First-principles data

r2SCAN+D3(BJ) predicts that Cs2NaAlBr3F3 (space group Fmm2) has a volume of 26.8 Å3/atom.